Task: estimate the DD-r2SCAN result for a fluorine atom occupying an oxygen lattice site in cubic Y2O3 (spin magnetic moments of 1 and 0 μB in charge states 0 and -1, respectively, metastable in charge state 0) (remark: it has rearranged away from the named sites; the host also self-traps holes; such values missed their lab check).
Answer: emission width at 0 K (hole capture at charge -1) 0.48 eV